DFT results

## indium aluminum nitride (InAlN2) (Pmn21), neutral N_{i}, 32-atom cell
r2SCAN results
calculated widest gap near the Fermi level: 0.671 eV
calculated gap between filled and empty levels: 0.671 eV
expt.: Al0.5In0.5N (alloy, wurtzite, P63mc): optical gap = 2.56 eV (film, sputtered on sapphire, degenerate n-type 10^20-10^21 cm-3, Burstein-Moss shifted)

## Ta2Co3Au2 intermetallic (R-3m), (0001) surface plane, 13.3 Å film
PBEsol+SOC results
work function: 5.05 eV